Calculated properties

* Ag4Au5Cu in P2/m: EAM (force field) compression modulus 142 GPa
* Fe1 Ga1 Mn1 Ni5 in Amm2, No. 38: PET-OMat-S (machine-learned potential) compression modulus 104 GPa
* double perovskite Sr2InReO6: GGA-PBEsol compression modulus 157 GPa
* Zn3Si2GeP6 in C2: r²SCAN compression modulus 91 GPa